DFT results

[transition-state theory on ωB97M-V//r²SCAN+rVV10] hydroxylated m-HfO2(-111) (2.3 terminal OH/nm², 2.3 bridging OH/nm²), reaction O-[C3H9Si]* + Ru(EtCp)2 → O-Ru(EtCp)* + [C3H9Si]EtCp (Ru(EtCp)2 = bis(ethylcyclopentadienyl)ruthenium) at a full inhibitor layer of (dimethylamino)trimethylsilane (bound by SiMe3(NMe2) + H* → SiC3H9* + C2H7N; 3.1 per nm²), 1.31 nm² cell, gas at 10 Pa (remark: not checked against measurements; crowded by its periodic images; from a constrained structure, not a true saddle; with estimated vibrations): E_a(from adsorbed state, 250 °C) in the Arrhenius rate law = 6.07 eV, log10 of the first-order rate constant for reaction of the adsorbed species, in s⁻¹, at 250 °C = -45.3